DFT results

r²SCAN run on (010)-oriented Co6 Fe1 Mn5 surface in Cmmm, d_slab = 6.0 Å finished: total magnetic moment per atom = 2.7 μ_B/atom
N12 run on RhPt5Pd4 in P4/mmm, (110) surface, 7.8 Å film finished: average DOS within approximately ±0.2 eV of the Fermi level = 1.840 states/eV per atom
TASK run on Ba1 Bi2 O4 in R3̄m, 2D form, 1-layer-thick film finished: electron affinity χ = 0.3 eV
N12 run on (110)-oriented O5 Ru1 W1 surface in Pmma, d_slab = 6.7 Å (remark: doubtful: it includes the strain energy of another functional's geometry) finished: surface energy σ = 1.5 J/m²
SevenNet-l3i5 (machine-learned potential) run on Pd1 Pt1 S3 Se1 in Cm (remark: doubtful: it includes the strain energy of another functional's geometry) finished: enthalpy of formation = -0.3 eV/atom
PBEsol run on (001)-oriented Cu4 Ni4 Rh1 surface in I4/mmm, d_slab = 7.0 Å (remark: doubtful) finished: spin polarization P close to the Fermi level = -24.74 %
LDA run on (110)-oriented Fe1 Ti2 surface in I4/mmm, d_slab = 10.4 Å (remark: doubtful: it includes the strain energy of another functional's geometry) finished: surface energy σ = 2.2 J/m²
PBEsol run on Fe4 Mo1 in I4/m finished: cell parameter a = 6.378 Å, cell length c = 2.901 Å
WC run on Bi2 Mg1 Ni2 Zr1 in Fdd2, Ta-on-Zr substitution (Ta_{Zr}), 1 in every 4 substituted (remark: doubtful: it includes the strain energy of another functional's geometry) finished: substitutional energy = 2.0 eV
PBEsol run on Cr3 Cs1 Rb2 Se6 in Cm finished: volume = 24 A^3/atom
r²SCAN run on (100)-oriented Al1 Ca1 Cu1 surface in I4/mmm, d_slab = 8.6 Å finished: E_vac − EF = 3.4 eV
HSE06 run on Ga8N7P in Cm finished: calculated widest band gap in the vicinity of the Fermi level = 1.843 eV, calculated energy gap between occupied and unoccupied states = 1.843 eV